DFT results

Task: estimate the r2SCAN result for InRuO<sub>3</sub> in P6<sub>3</sub> (remark: the magnetic order is undecided).
Answer: largest atomic moment 0.64 μB, magnetisation 0.07 T, size of the spin polarisation at Fermi level 100 % and lead of parallel spins over the best other order 3 meV per magnetic atom

Task: estimate the r2SCAN+rVV10 result for IrSbTe<sub>4</sub> in P1.
Answer: formation energy -0.19 eV/atom